Simulation summary

wurtzite GaN (P63mc), B on Ga's site next to interstitial Be, charge +1, spin 1/2, about Cs symmetry, nucleus: Ga with 4 N at 1.93 to 1.95 Å, 4.81 Å from the atom with the most spin, mean of 2 alike by DD-PBE0 on HSE06 geometries (remark: this charge is never the stable one) → ⁶⁹Ga quadrupolar coupling constant C$_Q$ 2.78 MHz, spin-up minus spin-down electron count in the atom's Voronoi cell 0.005 electrons
monoclinic gallium oxide, Mg–Mg complex (Mg$_{Ga}$–Mg$_{Ga}$), charge 0, spin 1, on the Ga site with 4 O at a mean 1.84 Å and the Ga site with 6 O at a mean 2.00 Å, about C1 symmetry, nucleus: Ga with 4 O at 1.82 to 1.88 Å, 1.88 Å from the atom with the most spin by PBEsol on HSE06 geometries → ⁶⁹Ga quadrupolar coupling constant C$_Q$ 21.3 MHz, spin-up minus spin-down electron count in the atom's Voronoi cell -0.004 electrons